Calculated properties

DFT (LDA) predicts that a sheet of Bi2Se2Te (two layers, turned 180°, Se over Se) has an ionisation energy of 5.93 eV.
DFT-PBE predicts that NiNbZrHfSi4 (Pm) (periodic 1/1 multilayer) has a density of electronic states g(E) within roughly 0.4 eV on either side of the Fermi level of 0.458 states/eV per atom.
LDA (VWN) gives Ni3CuFeY (P-6m2) a calculated electronic band gap of 0.00 eV.
PBE+D3 gives a 2D slab of BiSbTe3 (bilayer, 0° twist, Te atop Sb) (remark: doubtful) an electron affinity χ of 4.39 eV.